DFT results

Task: estimate the hybrid DFT (HSE06) result for TlScF6 (space group R-3) (+3.6% uniaxial strain along [0001]).
Answer: calculated bandgap 6.0 eV

Q: What does hybrid DFT (HSE06) give for Ta8In (space group I4/mmm)?
A: The calculated bandgap is 0.0 eV.

Task: estimate the DFT (LDA) result for CoPdPt2N (space group P4/mmm).
Answer: calculated bandgap 0.0 eV

Task: estimate the HISS result for Hf2Sn (space group P6_3/mmc, hexagonal).
Answer: calculated bandgap 0.0 eV

Task: estimate the PBEsol+SOC result for WNi2 (space group Immm, orthorhombic) (lattice fixed to that of WPt2).
Answer: calculated bandgap 0.0 eV

Task: estimate the HSE12s result for Na2Ag3Br5 (space group C2/m, monoclinic).
Answer: calculated bandgap 3.1 eV

Q: What does DFT (PBEsol) give for HfScAu8Zn2 (space group P-1, triclinic) (3 GPa)?
A: The calculated bandgap is 0.0 eV.

Q: What does hybrid DFT (HSE06) give for ZnHgTi2O6 (space group R3)?
A: The calculated bandgap is 4.0 eV.

In experiments on unstrained ZrS3 (monoclinic, P21/m), the optical gap is 2.17 eV (single crystal, optical transmission).
Task: estimate the HSE06+D3 result for zirconium trisulfide (space group P2_1/m, monoclinic) (+2% axial strain in the [100] direction).
Answer: calculated bandgap 1.9 eV

Experimentally, AuAl (phase not stated) has a band gap of 0 eV (metallic, no gap).
Q: What does hybrid DFT (HSE06) give for AuAl (space group P4/nmm, tetragonal)?
A: The calculated bandgap is 0.0 eV.

Task: estimate the DD-r2SCANH result for YSeCl (space group F-43m, cubic) (lattice fixed to that of LaSeCl).
Answer: calculated bandgap 4.0 eV

Q: What does r2SCAN50 give for Cs2HgPbCl6 (space group Fm-3m)?
A: The calculated bandgap is 4.7 eV.

Task: estimate the r2SCAN50 result for silver metaphosphate (space group C2/m, monoclinic).
Answer: calculated bandgap 5.6 eV

Task: estimate the hybrid DFT (HSE06) result for ordered In0.5Al0.5P0.25Sb0.75 (space group P3m1, trigonal) (lattice fixed to that of In2Ga2PSb3).
Answer: calculated bandgap 0.3 eV

Task: estimate the DFT (LDA) result for ScAlTa2O8 (space group P2/m).
Answer: calculated bandgap 2.2 eV

Q: What does hybrid DFT (HSE06) give for K2BaMoWO8 (space group R3m, rhombohedral)?
A: The calculated bandgap is 6.3 eV.